Computed values

HCl* + O* → OH* + Cl* on an Al-terminated Al<sub>3</sub>Ti(110) slab was studied in r2SCAN+rVV10//rev-vdW-DF2 (remark: not checked against measurements), where its energy change of the surface reaction, each species adsorbed on its own equals -0.71 eV. Within rev-vdW-DF2//r2SCAN+rVV10, the reaction Mo(CO)6 → MoC6O6(NH2)* (in which the surface's Si-N bond parts, with what it took from the surface in brackets) at a full inhibitor layer of methanesulfonic acid (bound by MeSO3H + NH2* → CH3SO3* + NH3; 3.4 per nm²) on amorphous Si3N4 with 4.3 NH2 and 4.3 NH per nm² (1.16 nm² cell) (remark: not checked against measurements; its edge-sharing tetrahedra may be unusually reactive; one patch of a glass that a learned potential made; the slab has a lower form) is found to have a reaction energy with the products still adsorbed, referenced to the separated reactants of 0.60 eV. Within rev-vdW-DF2//r2SCAN+rVV10, the reaction O-H* + MoO2(acac)2 → O-MoO2(acac)* + Hacac (MoO2(acac)2 = bis(acetylacetonato)dioxomolybdenum) on amorphous MoO<sub>3</sub> slab with a surface OH density of 4.1 per nm², modeling the native oxide on molybdenum (1.46 nm² cell) (remark: not checked against measurements; one patch of a glass that a learned potential made) is found to have a reaction energy with the products still adsorbed, referenced to the separated reactants of -0.99 eV. Within ωB97M-V//r2SCAN+rVV10, the reaction Mo(C6H6)(C6H6·H)* + H2 → Mo(C6H6·H)(H2)* + C6H6 (with further changes of bonds, with the co-reactant's H-H bond parted) on amorphous SiO2 with 4.1 OH per nm², carrying the product of O-H* + Mo(C6H6)2 → O-Mo(C6H6)(C6H6·H)* (1.45 nm² cell) (remark: not checked against measurements; one patch of a glass that a learned potential made; other bonds change too; the precursor's own reaction is doubtful; the slab has a lower form) is found to have an E(separated products) − E(separated reactants) of 0.99 eV.